{"compound": "Ga4Al2AsSb5", "space_group": "P3m1", "system": "Bi replacing Sb (site 3 of 5), substituted fraction x = 1/20", "method": "r2SCAN", "substitution energy [eV]": 0.59}
{"compound": "MgLaZnIn2", "space_group": "I-4m2", "system": "(1 0 0)-oriented surface, 9.0-Å-thick slab", "method": "r2SCAN", "work function [eV]": 3.23}
{"compound": "IrMnO4", "space_group": "I4_1md", "method": "HLE17", "remark": "doubtful: the moment doesn't fit the electron count, so bands are partly filled on this k-mesh", "largest spin moment on one atom [μB]": 3.095}
{"compound": "Ni2AgAl3", "space_group": "P3m1", "method": "PET-OMat-S (machine-learned potential)", "shear modulus (Hill average) [GPa]": 38.26, "Young's modulus (Hill average) [GPa]": 103.3, "elastic constant C11 [GPa]": 157.4, "elastic constant C12 [GPa]": 102.1, "elastic constant C13 [GPa]": 70.76, "elastic constant C33 [GPa]": 237.8}
{"compound": "NiCuAl2", "space_group": "Fm-3m", "system": "(1 1 0)-oriented surface, 6.2-Å-thick slab", "method": "r2SCAN", "work function [eV]": 4.84}
{"compound": "Cr2Pd2C", "space_group": "R-3m", "system": "(10-11)-oriented surface, 7.2-Å-thick slab", "method": "HSE06", "net magnetic moment [μB per atom]": 1.22}
{"compound": "Ca2AgCu4As3", "space_group": "P-4m2", "method": "AM05", "density of states within about 0.4 eV of the Fermi level [states/eV per atom]": 0.299}
{"compound": "YPd5Te", "space_group": "P4/mmm", "system": "Gd replacing Y, substituted fraction x = 1/4", "method": "PBEsol", "substitution energy [eV]": 0.12}